First-principles data

## TiSiO4 in #216, neutral hydrogen interstitial defect, vs. pure elements, 24 atoms/cell
r²SCAN results
formation energy: 2.23 eV

## Mg6TiO8 in #225, neutral vacant oxygen site (6-fold site), vs. pure elements, 30 atoms/cell
SevenNet-l3i5+D3(BJ) (machine-learned potential) results
formation energy: 7.98 eV

## YNi2Al3 in #191, neutral vacant yttrium site (18-fold site), vs. pure elements, 36 atoms/cell
PET-OMAD-S (machine-learned potential) results
formation energy: 3.83 eV

## Ti2AgAl3 in #166, neutral vacant silver site, vs. pure elements, 24 atoms/cell
r²SCAN results
remark: doubtful
formation energy: 0.87 eV

## Ag5In2Sn in #47, neutral silver on the tin site, vs. pure elements, 32 atoms/cell
SevenNet-0 (machine-learned potential) results
formation energy: -0.30 eV

## Ga3AlP2As2 in #35, neutral gallium on the arsenic site, vs. pure elements, 32 atoms/cell
PET-OMat-S (machine-learned potential) results
formation energy: 2.29 eV

## HfVS2Se2, neutral vacant hafnium site in a sheet, vs. pure elements, 36 atoms/cell
r²SCAN results
remark: doubtful: it includes the strain energy of another functional's geometry
formation energy: 6.60 eV

## La2MnIr3 in #166, neutral lanthanum on the manganese site, vs. pure elements, 24 atoms/cell
r²SCAN+rVV10 results
formation energy: 1.22 eV

## Sc10Ge3As3 in #189, neutral germanium on the arsenic site, vs. pure elements, 32 atoms/cell
PET-OMat-S (machine-learned potential) results
formation energy: 0.68 eV

## CaMg2AsSb in #156, neutral vacant magnesium site (4-fold site), vs. pure elements, 45 atoms/cell
GGA-PBEsol results
remark: doubtful
formation energy: 2.35 eV

## BaMn2As2O in P4/mmm, neutral As-on-Mn antisite, 24-atom cell, from the pure elements
GGA-PBEsol results
formation energy: 1.91 eV

## Mg3Sc4Hf in #123, neutral scandium on the magnesium site (site 1 of 2), vs. pure elements, 32 atoms/cell
HSE results
remark: doubtful: it includes the strain energy of another functional's geometry
formation energy: 0.34 eV

## BaPt2Zn2 in I4/mmm, neutral Ba vacancy, 25-atom cell, from the pure elements
GGA-PBEsol results
formation energy: 3.93 eV

## In4NAs2Sb in #160, neutral vacant indium site (next to 3 As and 1 Sb), vs. pure elements, 32 atoms/cell
BEEF-vdW results
remark: doubtful: it includes the strain energy of another functional's geometry
formation energy: 1.18 eV

## Bi2SSe2, neutral vacant selenium site (3-fold site) in a sheet, vs. pure elements, 35 atoms/cell
GGA-PBEsol results
formation energy: 1.44 eV

## InGa5AlSb7 in #8, neutral vacant gallium site (site 3 of 5), vs. pure elements, 28 atoms/cell
N12 results
remark: doubtful: it includes the strain energy of another functional's geometry
formation energy: 2.12 eV